DFT results

Compound & Space group & Functional & Remark & Formation energy from the elements [eV/atom] \\
\hline
SnPbHgO2Cl2 & Cm & MS1 & - & -0.95 \\
Y2FeAl5Ga & I4mm & DFT (r2SCAN) & doubtful & -0.46 \\
CrMnNi4 & Amm2 & MACE-MPA-0 (machine-learned potential) & - & 0.02 \\
ZrPt5Zn4 & P4/mmm & PET-OMAD-S (machine-learned potential) & - & -0.65 \\
CsZnCdBO3Cl2 & R3 & DFT-PBEsol & - & -1.80 \\
Ag2Zn2Sn & P4/mbm & DFT (r2SCAN) & - & 0.10 \\
YScAu2Ga2 & P-3m1 & DFT-PBEsol & - & -0.83 \\
ordered PdGe0.5Si0.5 & P2_1 & hybrid DFT (HSE06) & doubtful: it includes the strain energy of another functional's geometry & -0.45 \\
4H-barium ruthenate & P6_3/mmc & DFT (LDA) & doubtful: it includes the strain energy of another functional's geometry & -2.23 \\
monoclinic vanadium ditelluride & - & rMS-RPBEl & doubtful: it includes the strain energy of another functional's geometry & -0.36 \\
Sc3Co2Pd & P4/mmm & r²SCAN+rVV10 & - & -0.55 \\
YSc3Si6Ge6 & Cm & DFT-PBEsol & - & -0.45 \\
Cu3AgSb4 & Cm & RPA@r²SCAN & doubtful: it includes the strain energy of another functional's geometry & 0.13 \\
Na2TlAs & P21/m & DFT-PBEsol & - & -0.28 \\
SiSTe & P21/c & r²SCAN+D3(BJ) & - & -0.42 \\
Zr2Co2Al & Immm & OFR2 & doubtful: it includes the strain energy of another functional's geometry & -0.47 \\
BaCaCdAs2 & Cmc2_1 & PET-OMat-S (machine-learned potential) & - & -0.97 \\
YPt2Ge2 & P4/nmm & hybrid DFT (HSE06) & doubtful: it includes the strain energy of another functional's geometry & -1.02 \\
La3FeAl3Si2 & P-62m & hybrid DFT (HSE06) & doubtful: it includes the strain energy of another functional's geometry & -0.44 \\
Mg7ScRh2Ag6 & I4mm & DFT-PBEsol & - & -0.36 \\
Y6IrRhO14 & C2 & DFT-PBEsol & - & -2.78 \\
BaCuO4 & P-1 & hybrid DFT (HSE06) & doubtful: it includes the strain energy of another functional's geometry & -1.03 \\
ordered Hf0.25Ti1.75N & Imm2 & hybrid DFT (HSE06) & doubtful: it includes the strain energy of another functional's geometry & -1.38 \\
Ta2Co12AlGa & I4/mmm & AM05 & doubtful: it includes the strain energy of another functional's geometry & -0.17 \\